First-principles data

* As2TeSe5 (No. 63): r2SCAN+D4 V/N 28.6 Å^3/atom
* SnMgP2 (No. 122): r2SCAN+rVV10 r2SCAN-BTE κl ∥ a at 300 K 17.92 W/(m·K), phonon thermal conductivity along b at 300 K from r²SCAN Boltzmann transport calculations 17.92 W/(m·K), c-axis lattice thermal conductivity at 300 K from the Boltzmann transport equation with r2SCAN 20.27 W/(m·K), phonon mean free path at 50% cumulative lattice thermal conductivity at 300 K (BTE, r2SCAN) 240.9 nm, average lattice thermal conductivity κL at 300 K without isotope scattering (Boltzmann transport equation, r2SCAN) 19.73 W/(m·K), r2SCAN+rVV10 four-phonon scattering fraction for heat-carrying modes at 300 K 8.2 %
* W2ThO8 (No. 15): HSE calculated Eg (direct) 5.58 eV, calculated band-gap energy (incl. SOC) 5.40 eV
* Bi6TiO16P2 (No. 5): HSE formation energy from the elements -1.80 eV per atom